First-principles data

[PBEsol] hexagonal AgAl4 in P-6m2, Sn_Al defect (site 3 of 5), site fraction 1/32: a = 2.889 Å, unit-cell edge length c = 22.97 Å, average of the 12 shortest interatomic distances from the doping site = 2.930 Å, relative variation of the volume per atom = 1.655 %
[PBE] rock-salt tantalum carbide, N_C defect, site fraction 1/16: electronic DOS in a window of about ±0.4 eV centered on the Fermi energy = 0.302 states/eV per atom
[PBEsol] orthorhombic B3P2N in Cmc21: formation enthalpy = -0.5 eV atom⁻¹
[PBEsol] rhombohedral ordered In0.5Al0.5P0.5As0.5 in R3m, neutral P_i defect, -1.5% biaxial strain in the (0001) plane of the ordered structure, 28-atom supercell, referenced to the pure elements: formation energy E_f = 2.3 eV
[r2SCAN] monoclinic Ga2AlPAs2 (010) surface in Cm, 4.0-Å-thick slab: electron affinity (EA) = 3.6 eV
[HSE06@PBE] BiSbTe3 in P21/m: calculated Eg (direct) = 0.607 eV
[PBE0@PBE] baddeleyite-type NbNO in P21/c, (001) surface, 5.1 Å film: electron affinity (EA) = 4.1 eV
[MACE-MPA-0+D3(BJ) (machine-learned potential)] tetragonal ordered Sn0.5Si0.5S2 in P-4m2, Br_S defect (next to 2 Si), site fraction 1/16: substitution energy E_sub = 0.4 eV
[PBE] trigonal HfTaAlC in P-3m1, neutral Va_Hf defect, periodic cell with 32 atoms: avg. 1NN radial relaxation around the defect (+ outward, − inward) = 0.081 Å, maximum change in position of a host atom = 0.088 Å
[RPBE] rock-salt TiN in Fm-3m (remark: doubtful: it includes the strain energy of another functional's geometry): formation enthalpy = -1.5 eV atom⁻¹ [measured: formation enthalpy -336.6 kJ/mol, or -1.744 eV/atom (NaCl type)]
[PET-MAD-S 1.6 (machine-learned potential)] monoclinic ordered In0.8Ga0.2Sb in Cm: mean atomic volume = 34 Å^3/atom
[PET-OMat-S (machine-learned potential)] MoRu2Al in Fm-3m (remark: without LO-TO splitting): highest Γ-point phonon frequency = 300 cm⁻¹
[PBE+D4] cubic Li15Si4 in I-43d, neutral Si_i defect, 38-atom simulation cell, Li-rich chemical potentials (remark: doubtful: it includes the strain energy of another functional's geometry): formation energy E_f = 1.2 eV
[PBE0@PBE] zirconium germanate (ZrGeO4), (001)-oriented film, approximately 10 Å thick, with S on the outermost O sites: calculated VBM–CBM gap = 3.0 eV
[rev-vdW-DF2] monoclinic Fe6SSe5 in Pm, isolated sheet, 1 layer thick (remark: doubtful): electronic DOS in a window of about ±0.2 eV centered on the Fermi energy = 0.673 states/eV per atom
[Stillinger-Weber (force field)] CdHg2ZnS4 in Cm, (010) surface, 10.3 Å film: E_surf = 0.8 J/m²
[PBE] tetragonal LaSi2TaO8 (100) surface in I-4m2, 6.9-Å-thick slab: ionisation energy = 7.2 eV
[PBE] monoclinic IrCo4 (001) surface in C2/m, 16.1-Å-thick slab: net spin moment = 1.5 μ_B/atom
[rSCAN] rhombohedral nickel monoaluminide (NiAl) in R-3m: electronic DOS in a window of about ±0.4 eV centered on the Fermi energy = 0.414 states/eV per atom
[PBE] trigonal CdZn5S6 in P3m1, Ga_Zn defect (site 3 of 5), site fraction 1/15 (remark: doubtful: the moment doesn't fit the electron count, so bands are partly filled on this k-mesh): calculated largest gap near EF = 1.171 eV, calculated highest occupied to lowest unoccupied eigenvalue gap = 0.000 eV
[PBE+D3] orthorhombic ordered Sn0.5Si0.5O2 (110) surface in C2221, 15.3-Å-thick slab (remark: doubtful: it includes the strain energy of another functional's geometry): E_surf = 0.7 J/m²
[PBE] In2PSb in P3m1, (11-20) surface, 8.9 Å film: average nearest-neighbor distance ⟨dNN⟩ = 2.629 Å, distance between the top and bottom atomic planes of the slab = 7.729 Å, shortest interatomic distance = 2.531 Å
[SevenNet-0 (machine-learned potential)] tetragonal KMnP (100) surface in P4/nmm, 7.6-Å-thick slab (remark: not the ground state): E_surf = 0.6 J/m²
[PBEsol] Sc2Al3Ga in R-3m: mass density = 3.814 g/cm^3, average nearest-neighbor distance ⟨dNN⟩ = 2.794 Å, a = 5.296 Å, unit-cell edge length c = 12.94 Å, average distance from Al to its 6 nearest neighbors = 2.646 Å, average distance from Ga to its 6 nearest neighbors = 2.643 Å
[PBEsol] rhombohedral lithium thioantimonite (Li3SbS3) in R-3, Pb_Sb defect, site fraction 1/4: substitution energy E_sub = 0.3 eV
[PBEsol] SrSnP, (100) film, about 9 Å thick (on the ordered crystal's own axes): electronic DOS in a window of about ±0.2 eV centered on the Fermi energy = 0.356 states/eV per atom
[PBE0@PBE] zhangpeishanite (BaFCl), (100) surface plane, 4.3-Å-thick slab: calculated VBM–CBM gap = 7.5 eV
[PBEsol] wurtzite CdTe in P63mc, (11-20) surface, 9.2 Å film: electron affinity (EA) = 3.7 eV [measured: CdTe (cubic, F-43m): electron affinity 4.28 eV]
[r2SCAN] orthorhombic nickel monosilicide in Pnma: formation enthalpy = -0.5 eV atom⁻¹ [measured: formation enthalpy -20.6 kcal/mol (298 K)]
[PBEsol] Hf2TaC3 in C2/m, (100) surface, 13.6 Å film: average nearest-neighbor distance ⟨dNN⟩ = 2.201 Å, distance between the top and bottom atomic planes of the slab = 11.44 Å, shortest interatomic distance = 2.054 Å
[PBEsol] monoclinic Rh3Co4Ru5 in C2: mass density = 11.75 g/cm^3, average nearest-neighbor distance ⟨dNN⟩ = 2.526 Å, a = 7.853 Å, b lattice parameter = 4.526 Å, unit-cell edge length c = 8.350 Å, interaxial angle β in the conventional cell = 90.45 °
[rev-vdW-DF2] tetragonal Ti2PdZn (110) surface in P4/mmm, 9.0-Å-thick slab: workfunction = 4.8 eV